Simulation summary

With HISS, we obtain for interstitial Re in diamond cubic Si (space group Fd-3m) (net spin 0 μB at charge +1 and 1 μB at charge 0) (remark: such barriers missed their lab check, and real ones can be far lower) a Marcus electron-capture barrier, q = +1 of 1.74 eV.

With DFT-r2SCAN, we obtain for N dopant at the coincident-lattice interphase boundary between Ir(111) and body-centred cubic Ta(110) (most stable site, one solute atom per 0.77 nm², matched at 6:5 surface cells, rotated by 19.5°, Ta strained by 0.8% and -1.3%) (remark: an idealized interface, with no sites tried inside the Ta) a shortest N–Ta interatomic distance involving the solute of 2.02 Å, a QTAIM charge of the N solute of -1.72 e and a Voronoi cell volume of the N solute of 10.7 Å^3.

Calculations on the Σ77 (8-23)[11-2] symmetric tilt grain boundary in CsCl-type RuAl with DFT-PBEsol (remark: not checked against measurements) yield a grain boundary energy of 1.790 J/m2.

With RPBE//r2SCAN+rVV10, we obtain for the reaction Zr(CH3)2* + F* + Al(CH3)3(g) → Zr(CH3)3* + AlF(CH3)2(g) at a top Zr atom (originally bonded to 6 F) on β-ZrF4(100) (1.54 nm² cell) (remark: not checked against measurements) a reaction energy for uptake of the ligand of 1.15 eV.